Computed values

r2SCAN+rVV10 gives As₄Hg₃O₈ in P2₁/c a net magnetic moment μ of 0.00 μ_B/atom. r2SCAN+rVV10 predicts that Mo₂Tc in I4/mmm has a net magnetic moment μ of 0.00 μ_B/atom. DFT-PBEsol predicts that Ba₂CeO₆Tc in Fm-3m has a net magnetic moment μ of 0.00 μ_B/atom. DFT-r2SCAN predicts that Ge4O7F in Imm2 has a net magnetic moment μ of 0.00 μ_B/atom. r2SCAN+rVV10 gives BaK₂NiO₈V₂ in P-3m1 (remark: the magnetic order is undecided) a net magnetic moment μ of 0.14 μ_B/atom. r2SCAN+rVV10 predicts that Ca₂O₈Ti₃ in C2/m has a net magnetic moment μ of 0.00 μ_B/atom. DFT-r2SCAN predicts that ScZr2 in Immm has a net magnetic moment μ of 0.00 μ_B/atom. DFT-r2SCAN predicts that TaRe in Pm-3m has a net magnetic moment μ of 0.00 μ_B/atom. DFT-r2SCAN gives LaNiP in P63/mmc a net magnetic moment μ of 0.00 μ_B/atom. DFT-r2SCAN predicts that As₂PdSi₆ in R-3m has a net magnetic moment μ of 0.00 μ_B/atom. DFT-HSE06 gives GaSe3 in P-1 a net magnetic moment μ of 0.00 μ_B/atom. r2SCAN+rVV10 predicts that BF₆H₂P in P1 has a net magnetic moment μ of 0.00 μ_B/atom. DFT-r2SCAN gives TaNbO4 in C2/m a net magnetic moment μ of 0.00 μ_B/atom. DFT-r2SCAN predicts that B₂IrTa₂ in P4/mbm has a net magnetic moment μ of 0.00 μ_B/atom. DFT-r2SCAN gives Sc3BiN in Pm-3m a net magnetic moment μ of 0.00 μ_B/atom. r2SCAN+rVV10 predicts that Bi₂O₇Sm₆ in P-4m2 (remark: 4f moments left out) has a net magnetic moment μ of 0.00 μ_B/atom. DFT-r2SCAN predicts that Ca₂Pr₄Zn₃ in I4/mmm (remark: 4f moments left out; the magnetic order is undecided) has a net magnetic moment μ of 0.00 μ_B/atom. r2SCAN+rVV10 gives CuMgSn in Pnma a net magnetic moment μ of 0.00 μ_B/atom. DFT-r2SCAN gives C₉Mo₅Sc₄ in P-6m2 a net magnetic moment μ of 0.00 μ_B/atom. DFT-r2SCAN gives Ag₂AlGaTe₄ in I-4 a net magnetic moment μ of 0.00 μ_B/atom. DFT-HSE06 predicts that Bi₄F₉Mg₂NaO₄ in C2/c has a net magnetic moment μ of 0.00 μ_B/atom. DFT-r2SCAN predicts that BaGe₃Zn in I4mm has a net magnetic moment μ of 0.00 μ_B/atom. DFT-r2SCAN predicts that AgAs₂CaH₂InSr in Pmna has a net magnetic moment μ of 0.00 μ_B/atom. r2SCAN+rVV10 predicts that Ag₃In₂S₆Tl in C222 has a net magnetic moment μ of 0.00 μ_B/atom.